Simulation summary

CaPt₂AlGe(100) surface (P4/nmm, No. 129), 8.2 Å film by rMS-RPBEl => vacuum work function 3.8 eV
Au₅Al (P6̄2m, No. 189) by MACE-MPA-0 (machine-learned potential) => elastic stiffness coefficient c44 15.56 GPa, Poisson's ratio (Voigt–Reuss–Hill average) 0.448, polycrystalline longitudinal elastic wave velocity vl 3.092 km/s, transverse acoustic velocity vT in polycrystalline form 0.948 km/s, θD^el 123.6 K
Ag₂SnSSe₂(010) surface (Cmc2₁, No. 36), 7.2 Å film by rMS-RPBEl (remark: doubtful: it includes the strain energy of another functional's geometry) => surface energy σ 0.0 J m-2
CoNiCuSi (F4̄3m, No. 216), Au_Co, 1 in 8 by DFT (LDA) => D(E) averaged from about 0.4 eV below to about 0.4 eV above EF 0.626 states/eV per atom, largest atomic spin magnetic moment 0.001 μB
SrZn₂P₂ (I4/mmm, No. 139), Cu_Zn, 1 in 10 by r2SCAN+SOC => substitutional energy 0.6 eV
Y10CdAg (I4/mmm) by DFT-HSE06 => D(E) averaged from about 0.4 eV below to about 0.4 eV above EF 1.231 states/eV per atom, Hill-averaged shear modulus GH 19.97 GPa, Hill-averaged Young's modulus 51.14 GPa, highest zone-center phonon frequency of the computed cell 147.7 cm^-1, Poisson's ratio (Voigt–Reuss–Hill average) 0.281, polycrystalline longitudinal elastic wave velocity vl 3.646 km/s
WMn2Al (Fm-3m), (110) surface, 8.3 Å film by DFT-PBEsol => mean NN distance 2.488 Å, film thickness measured between the outermost atomic centers 6.583 Å, shortest interatomic contact 2.453 Å
PbS (P63/mmc) by MACE-MPA-0 (machine-learned potential) => bulk modulus 48 GPa; vs observed: PbS (cubic, Fm-3m): bulk modulus = 62 GPa (293 K, polycrystal average from single-crystal data)
magnesium ditelluride (MgTe₂) (Pnnm, No. 58), (010) face, 10.6 Å film by DFT-r2SCAN => ionization potential (IP) 5.0 eV
TaNbCN(112̄0) surface (P3m1, No. 156), 4.5 Å film by DFT-PBEsol => D(E) averaged from about 0.2 eV below to about 0.2 eV above EF 0.657 states/eV per atom
zirconium trisulfide (ZrS₃) (P2₁/m, No. 11), Fe_S (site 1 of 3), 4.17% Fe by DFT (LDA) => total spin magnetic moment of the cell 2 μB, largest atomic spin magnetic moment 2.212 μB
Cs₄HF₂Br (Pmmm, No. 47) by DFT-HSE06 => average nearest-neighbor distance around F (CN = 6) 3.278 Å
LaPdGeP (P4/nmm, No. 129) by DFT-r2SCAN => D(E) averaged from about 0.2 eV below to about 0.2 eV above EF 0.453 states/eV per atom
RhNi(100) surface (I4₁/amd, No. 141), 3.6 Å film by DFT-PBEsol => surface energy σ 2.7 J m-2
YScAgCu (P4mm, No. 99), Cd_Cu, 1 in 8 by DFT (LDA) (remark: doubtful: it includes the strain energy of another functional's geometry) => substitutional energy -0.1 eV
NbW₃Co₂Ni₂Ge₄ (Pm, No. 6) by DFT-r2SCAN => D(E) averaged from about 0.4 eV below to about 0.4 eV above EF 0.599 states/eV per atom, E_mix (ref. NbW₃Ni₄Ge₄ and NbW₃Co₄Ge₄, both Pm) 11.21 meV per atom
NbVO₅ (Pmn2₁, No. 31), Mo_Nb, 25% Mo by rMS-RPBEl => total spin magnetic moment of the cell 1 μB, largest atomic spin magnetic moment 0.913 μB
BeCdSe2 (Pna21), (100) surface, 6.7 Å film by TASK => calculated minimum direct band gap 3.332 eV
Hf₂NbSnS₈ (P2/m, No. 10), P_S (next to 1 Hf and 2 Sn), 1 in 16 by HSE06+D3(BJ) => D(E) averaged from about 0.4 eV below to about 0.4 eV above EF 0.134 states/eV per atom
hexagonal lanthana(101̄1) surface, 8.9 Å film by r2SCAN+D3(BJ)-ATM+SOC => ionization potential (IP) 2.4 eV
Mn₄Fe₂GeSi (P4̄m2, No. 115) by DFT-PBEsol (remark: doubtful) => net magnetization 0.5 μB per atom
Hf3Ru2Pd (P4/mmm), (101) surface, 12.1 Å film by DFT-PBEsol => surface energy σ 2.5 J m-2
BaAgF5 (P-1), (100) surface, 8.3 Å film by AM05 (remark: doubtful: it includes the strain energy of another functional's geometry) => surface energy σ 0.3 J m-2
Rb₂PbZnF₆ (Fm3̄m, No. 225), Cl_F, 1 in 24 by PBEsol+D3(BJ) (remark: doubtful: it includes the strain energy of another functional's geometry) => substitutional energy 2.1 eV
GdPdSb, (101̄0)-oriented film, about 8 Å thick, with Au for the outermost Pd by DFT-r2SCAN => D(E) averaged from about 0.2 eV below to about 0.2 eV above EF 0.248 states/eV per atom, spin polarisation near the Fermi level 3.95 %, largest atomic spin magnetic moment 6.883 μB
Cu₂Sb₂SeSTe₂ (P2/m, No. 10) by MACE-MPA-0+D3(BJ) (machine-learned potential) => V/N 24 Å³/atom
La₅B₂N₄O₂ (P1̄, No. 2), S_O, 1 in 4 by DFT-PBEsol => D(E) averaged from about 0.4 eV below to about 0.4 eV above EF 0.248 states/eV per atom
Pt6ZnSb (Fm-3m), neutral Pt vacancy, 32-atom cell, from the pure elements by DFT-r2SCAN => formation energy 0.6 eV
MgYAl(101̄0) surface (P6̄2m, No. 189), 12.6 Å film by r2SCAN+SOC => D(E) averaged from about 0.2 eV below to about 0.2 eV above EF 0.689 states/eV per atom
ScV₄Ru₅ (P4/mmm, No. 123) by MACE-MPA-0 (machine-learned potential) => elastic stiffness coefficient c44 82.49 GPa, Poisson's ratio (Voigt–Reuss–Hill average) 0.356, polycrystalline longitudinal elastic wave velocity vl 4.495 km/s, transverse acoustic velocity vT in polycrystalline form 2.123 km/s, θD^el 293.8 K
V₃CrRu₄ (Im3̄m, No. 229) by DFT-PBEsol => net magnetization 0.4 μB per atom
InZnVF₆(112̄0) surface (P312, No. 149), 5.3 Å film by DFT-HSE06 => net magnetization 0.2 μB per atom